Ba₄ZnHgO₆ (Cc) | vdW-DF2 (remark: doubtful: it includes the strain energy of another functional's geometry) | energy of mixing from Ba2ZnO3 and Ba2HgO3 in the C2/c structure 10.40 meV/atom